{"formula": "bare (111)-oriented platinum surface", "case": "Ge atom (in GeH; bonded to H, and to 3 Pt of the surface) of reacted GeH4 (split into GeH (on Pt) and 3 × H (on Pt)), surface coverage 0.94 nm⁻²", "xc": "RPBE ΔSCF on r2SCAN+rVV10 geometries", "remark": "not checked against measurements; a 3p hole stands in for the 3d one; other products may be lower", "shift in Ge 3d5/2 core ionisation energy (binding energy plus adsorbate-free surface work function) relative to germanium attached to 4 H in GeH4 gas [eV]": -1.80}